Formula & System & Method & Remark & Result \\
\hline
amorphous Al2O3 with 7.2 OH per nm² & reaction C3H9OSi* + H* → C3H10OSi at a full inhibitor layer of (diethylamino)trimethylsilane (bound by SiMe3(NEt2) + H* → SiC3H9* + C4H11N; 2.7 per nm²), 1.11 nm² cell & transition-state theory on optB88-vdW//r²SCAN+rVV10 & r2SCAN+rVV10 missed its lab check on layers' densities and losses; one patch of a glass that a learned potential made; the slab has a lower form & log10(net TOF / s⁻¹) at 150 °C, without competing reactions 3.3; log10(net TOF / s⁻¹) at 250 °C, without competing reactions 6.2; log10(net TOF / s⁻¹) at 350 °C, without competing reactions 8.2; log10(net TOF / s⁻¹) at 450 °C, without competing reactions 9.6 \\
amorphous SiO$_{2}$ surface bearing 4.1 OH groups per nm² & reaction CH3O3S* + H2 → MeSO3H + H* at a full inhibitor layer of methanesulfonic acid (bound by MeSO3H + OH* → CH3SO3* + H2O; 3.4 per nm²), 1.45 nm² periodic slab, gas held at 10 Pa & transition-state theory on HSE06-D3(BJ)//r²SCAN+rVV10 & r2SCAN+rVV10 missed its lab check on layers' densities and losses; one patch of a glass that a learned potential made; the loss may only thin the layer; the slab has a lower form & log10(net TOF / s⁻¹) at 150 °C, without competing reactions -18.3; log10(net TOF / s⁻¹) at 250 °C, without competing reactions -14.4; log10(net TOF / s⁻¹) at 350 °C, without competing reactions -11.7; log10(net TOF / s⁻¹) at 450 °C, without competing reactions -9.8 \\
amorphous Ta$_{2}$O$_{5}$ surface bearing 4.7 OH groups per nm² & reaction EtOH → OEt* + H* (by O-H scission; EtOH = ethanol), 1.27 nm² periodic slab, gas held at 10 Pa & transition-state theory on optB88-vdW//r²SCAN+rVV10 & r2SCAN+rVV10 missed its lab check on sticking probabilities; a lower path may exist; one patch of a glass that a learned potential made; the product can fall back, so it assumes a further step that takes 1 s; the slab has a lower form; with estimated vibrations & log10(net TOF / s⁻¹) at 150 °C, without competing reactions -1.8; log10(net TOF / s⁻¹) at 250 °C, without competing reactions -3.4; log10(net TOF / s⁻¹) at 350 °C, without competing reactions -5.0; log10(net TOF / s⁻¹) at 450 °C, without competing reactions -6.2 \\
bare Mo(110) & reaction MoCl5 → MoCl4* + Cl* at a full inhibitor layer of hexanethiol (bound by HexSH → C6H13* + S* + ½ H2; 2.6 per nm²), 1.54 nm² cell, gas at 10 Pa & transition-state theory on optB88-vdW//r²SCAN+rVV10 & not checked against measurements; an upper limit; its electronic state is in doubt; other bonds change too; the adsorbed precursor is ionized, so this holds only at about one per cell; the inhibitors move aside, over an unknown barrier; with estimated vibrations & log10(net TOF / s⁻¹) at 250 °C, without competing reactions 4.1; log10(net TOF / s⁻¹) at 400 °C, without competing reactions 4.1; log10(net TOF / s⁻¹) at 550 °C, without competing reactions 2.3 \\
β-Si$_{3}$N$_{4}$(0001) surface terminated with 6.0 OH nm⁻² and 6.0 NH nm⁻² & reaction O-H* + Ru(dmbd)(CO)3 → O-Ru(CO)3(dmbd·H)* (Ru(dmbd)(CO)3 = tricarbonyl(2,3-dimethylbutadiene)ruthenium), 1.50 nm² periodic slab, gas held at 10 Pa & transition-state theory on r²SCAN+rVV10 & this method missed its lab check on sticking probabilities; the product can fall back, so it assumes a further step that takes 1 s; the saddle may be that of another motion; the slab has a lower form & log10(net TOF / s⁻¹) at 150 °C, without competing reactions -10.7; log10(net TOF / s⁻¹) at 250 °C, without competing reactions -11.5; log10(net TOF / s⁻¹) at 350 °C, without competing reactions -12.1; log10(net TOF / s⁻¹) at 450 °C, without competing reactions -12.5 \\
hydroxylated monoclinic ZrO$_{2}$($\bar{1}$11) with 4.5 bridging OH nm⁻² & reaction Ru(chd)(CO)3 → RuC9H8O3* (in which its C bonds to the surface's O; Ru(chd)(CO)3 = tricarbonyl(1,3-cyclohexadiene)ruthenium), 1.33 nm² periodic slab, gas held at 10 Pa & transition-state theory on optB88-vdW//r²SCAN+rVV10 & r2SCAN+rVV10 missed its lab check on sticking probabilities; the product can fall back, so it assumes a further step that takes 1 s; with estimated vibrations & log10(net TOF / s⁻¹) at 150 °C, without competing reactions -12.3; log10(net TOF / s⁻¹) at 250 °C, without competing reactions -13.1; log10(net TOF / s⁻¹) at 350 °C, without competing reactions -13.6; log10(net TOF / s⁻¹) at 450 °C, without competing reactions -14.0 \\
bare CoSi2(111), ending in a Si-Co-Si trilayer & reaction HfCl4 → HfCl3* + Cl*, 1.10 nm² cell, gas at 10 Pa & transition-state theory on r²SCAN+rVV10 & this method missed its lab check on sticking probabilities; a higher saddle may lie on the way; an unconfirmed saddle; the product can fall back, so it assumes a further step that takes 1 s; with estimated vibrations & log10(net TOF / s⁻¹) at 150 °C, without competing reactions 0.7; log10(net TOF / s⁻¹) at 250 °C, without competing reactions -1.8; log10(net TOF / s⁻¹) at 350 °C, without competing reactions -3.6; log10(net TOF / s⁻¹) at 450 °C, without competing reactions -4.9 \\
clean silicon (100) surface with p(2×2) ordering of buckled dimers & reaction SiH4 → SiH3* + H*, 1.18 nm² periodic slab, gas held at 10 Pa & transition-state theory on r²SCAN+rVV10 & this method missed its lab check on sticking probabilities; a lower path may exist & log10(net TOF / s⁻¹) at 150 °C, without competing reactions 3.4; log10(net TOF / s⁻¹) at 250 °C, without competing reactions 3.1; log10(net TOF / s⁻¹) at 350 °C, without competing reactions 2.9; log10(net TOF / s⁻¹) at 450 °C, without competing reactions 2.7 \\
pristine Ru(0001) & reaction Ru(tmm)(CO)3 → Ru(tmm)(CO)2* + CO* (Ru(tmm)(CO)3 = tricarbonyl(trimethylenemethane)ruthenium) at a full inhibitor layer of HCOOH (bound by HCOOH → CHO2* + ½ H2; 7.6 per nm²), less one molecule per cell,, 1.57 nm² periodic slab, gas held at 10 Pa & transition-state theory on r²SCAN+rVV10 & not checked against measurements; from a constrained structure, not a true saddle; the inhibitors move aside, over an unknown barrier; the product can fall back, so it assumes a further step that takes 1 s; the top may be a constrained point on the way into the layer; with estimated vibrations & log10(net TOF / s⁻¹) at 150 °C, without competing reactions -7.9; log10(net TOF / s⁻¹) at 250 °C, without competing reactions -9.1; log10(net TOF / s⁻¹) at 350 °C, without competing reactions -9.9 \\
bare TiN(100) & reaction [C2H3O2]* + MoCp2H2 → H* + [C2H3O2]MoH(C5H5)2* (MoCp2H2 = bis(cyclopentadienyl)dihydridomolybdenum) at a full inhibitor layer of acetic acid (bound by AcOH → C2H3O2* + ½ H2; 5.6 per nm²), 1.78 nm² cell, gas at 10 Pa & transition-state theory on optB88-vdW//r²SCAN+rVV10 & not checked against measurements; a higher saddle may lie on the way; an unconfirmed saddle; the product can fall back, so it assumes a further step that takes 1 s; with estimated vibrations & log10(net TOF / s⁻¹) at 150 °C, without competing reactions -31.6; log10(net TOF / s⁻¹) at 250 °C, without competing reactions -27.8; log10(net TOF / s⁻¹) at 350 °C, without competing reactions -25.6 \\
pristine Cu(111) & reaction BuSH → SBu* + H* (by S-H scission; BuSH = butanethiol), 0.88 nm² periodic slab, gas held at 10 Pa & transition-state theory on r²SCAN+rVV10 & this method missed its lab check on sticking probabilities; assumes that the H is carried off & log10(net TOF / s⁻¹) at 150 °C, without competing reactions 4.4; log10(net TOF / s⁻¹) at 250 °C, without competing reactions 4.4; log10(net TOF / s⁻¹) at 350 °C, without competing reactions 4.3; log10(net TOF / s⁻¹) at 450 °C, without competing reactions 4.3 \\
amorphous WO$_{3}$ with 4.1 × 10¹⁴ OH/cm² (model of W native oxide) & reaction MoCl5 → MoCl4* + Cl*, 1.46 nm² periodic slab, gas held at 10 Pa & transition-state theory on optB88-vdW//r²SCAN+rVV10 & r2SCAN+rVV10 missed its lab check on sticking probabilities; one patch of a glass that a learned potential made; the product can fall back, so it assumes a further step that takes 1 s; the saddle may be that of another motion; with estimated vibrations & log10(net TOF / s⁻¹) at 150 °C, without competing reactions -3.1; log10(net TOF / s⁻¹) at 250 °C, without competing reactions -3.5; log10(net TOF / s⁻¹) at 350 °C, without competing reactions -5.1; log10(net TOF / s⁻¹) at 450 °C, without competing reactions -6.3 \\
bare W(110) & reaction Mo(CO)6 → Mo(CO)5* + CO* at a full inhibitor layer of 2,2,6,6-tetramethyl-3,5-heptanedione (enol) (bound by Hthd → C11H19O2* + ½ H2; 1.3 per nm²), 1.48 nm² cell, gas at 10 Pa & transition-state theory on r²SCAN+rVV10 & not checked against measurements; from a constrained structure, not a true saddle; its electronic state is in doubt; the rate leaves out the wait in a deeper state, so may be far too fast; the top may be a constrained point on the way into the layer; with estimated vibrations & log10(net TOF / s⁻¹) at 150 °C, without competing reactions -8.6; log10(net TOF / s⁻¹) at 250 °C, without competing reactions -7.4; log10(net TOF / s⁻¹) at 350 °C, without competing reactions -6.5 \\
amorphous MoO3 with 4.1 OH per nm² (a model of molybdenum's native oxide) & reaction Ru(tmm)(CO)3 → Ru(tmm)(CO)2* + CO (Ru(tmm)(CO)3 = tricarbonyl(trimethylenemethane)ruthenium) at a full inhibitor layer of acetic acid (bound by AcOH + OH* → C2H3O2* + H2O; 4.1 per nm²), 1.46 nm² cell, gas at 10 Pa & transition-state theory on HSE06-D3(BJ)//r²SCAN+rVV10 & not checked against measurements; a structure isn't fully relaxed; from a constrained structure, not a true saddle; one patch of a glass that a learned potential made; the reference layer relaxed to a lower form; with estimated vibrations & log10(net TOF / s⁻¹) at 150 °C, without competing reactions -14.1; log10(net TOF / s⁻¹) at 250 °C, without competing reactions -11.4; log10(net TOF / s⁻¹) at 350 °C, without competing reactions -9.6 \\
amorphous HfO$_{2}$ surface bearing 6.7 OH groups per nm² & reaction O-H* + MoCl5 → O-MoCl4* + HCl at a full inhibitor layer of butylphosphonic acid (bound by BuPO3H2 + OH* → PC4H10O3* + H2O; 3.3 per nm²), 1.19 nm² periodic slab, gas held at 10 Pa & transition-state theory on optB88-vdW//r²SCAN+rVV10 & not checked against measurements; a higher saddle may lie on the way; an unconfirmed saddle; one patch of a glass that a learned potential made; the separated products may be too high; with estimated vibrations & log10(net TOF / s⁻¹) at 250 °C, without competing reactions -2.9; log10(net TOF / s⁻¹) at 400 °C, without competing reactions -2.5; log10(net TOF / s⁻¹) at 550 °C, without competing reactions -2.1 \\
pristine NiAl(110) & reaction MoCl5 → MoCl4* + Cl* at a full inhibitor layer of aniline (bound by aniline → C6H6N* + ½ H2; 4.3 per nm²), 0.92 nm² periodic slab, gas held at 10 Pa & transition-state theory on rev-vdW-DF2//r²SCAN+rVV10 & not checked against measurements; from a constrained structure, not a true saddle; the adsorbed precursor is ionized, so this holds only at about one per cell; the inhibitors move aside, over an unknown barrier; the product can fall back, so it assumes a further step that takes 1 s; the top may be a constrained point on the way into the layer; with estimated vibrations & log10(net TOF / s⁻¹) at 250 °C, without competing reactions -16.7; log10(net TOF / s⁻¹) at 400 °C, without competing reactions -13.1; log10(net TOF / s⁻¹) at 550 °C, without competing reactions -11.8 \\